Ga$_{2}$Al$_{3}$PN$_{4}$ in R3m, no. 160 / PBEsol+D3(BJ) / density of states N(E) averaged over approximately E$_{F}$ ± 0.2 eV 0.100 states/eV per atom
YInS$_{2}$ in R$\bar{3}$m, no. 166 / TM / calculated E$_{g}$ 0.94 eV
CrB-type YSi / TPSS / calculated E$_{g}$ 0.00 eV; vs observed: band gap 0 eV (metallic, no gap)
Y2C3N6 in C2/m / LDA / volume 12.0 Å3/atom
Ir$_{3}$P$_{3}$I$_{5}$Cl in P31m, no. 157 / r²SCAN+D3(BJ) / formation energy per atom -0.49 eV per atom
Rb$_{2}$TeO$_{3}$ in P321, no. 150 / HISS / calculated E$_{g}$ 5.32 eV
CdHgZn$_{2}$Se$_{4}$ in P3m1, no. 156, +2.25% [11$\bar{2}$0]/[1$\bar{1}$00] shear strain / DD-PBE0 / calculated direct band gap 0.908 eV
As$_{2}$SSe$_{2}$ in R$\bar{3}$m, no. 166 / PET-OMAD-S+D3(BJ) (machine-learned potential) (remark: without LO-TO splitting) / highest phonon wavenumber at q = 0 (without LO–TO splitting) 253 cm^-1
CaIn2O4 in Cmcm / r²SCAN+D3(BJ)-ATM / lowest q = 0 optical phonon frequency ν$_{opt}$ (minus sign if imaginary) 55.01 cm^-1 / orientationally averaged electronic relative permittivity ε$_{r}$,∞ 4.225 / isotropically averaged refractive index n(λ → ∞) 2.056
wolframite-type NiMoO$_{4}$, uniaxial [100] strain of +1.2% / HSE06 (remark: not the ground state) / volume 10.6 Å3/atom
Y$_{3}$ScO$_{6}$ in R$\bar{3}$, no. 148, uniaxial [11$\bar{2}$0] strain of +2% / r²SCAN+D3(BJ) / low-frequency dielectric constant 13.2
LiCa2NS in P4/mmm / WC / electron effective mass 0.36 m_0